Calculated properties

- InGaZnO4 in the amorphous phase, O atom (bonded to 1 In, 1 Ga and 1 Zn; 2.99 Å from the defect) at interstitial H (charge -1; as a hydroxyl; nearest metals Zn at 2.2 Å, Zn at 2.4 Å, In at 2.8 Å, Ga at 2.9 Å and Zn at 3.1 Å): LAK on r2SCAN geometries (remark: such values missed their lab check; a learned potential made the glass; metals trap two of the electrons, and in HSE06 such forms are almost never as stable as charge +1; includes a lasting rearrangement of the glass) oxygen-17 quadrupolar coupling C_Q 3.89 MHz